DFT results

Compound & Space group & System & Method & a-axis length [Å] & Cell parameter along the c axis [Å] & Density [g/cm³] & Average nearest-neighbor distance [Å] & Shortest center-to-vertex distance in the O coordination polyhedron [Å] & Longest center-to-vertex distance in the O coordination polyhedron [Å] \\
\hline
MgCdSn2O6 & R3 & at 9 GPa & DFT-PBE & 5.379 & 14.16 & 6.599 & 2.059 & 2.038 & 2.187 \\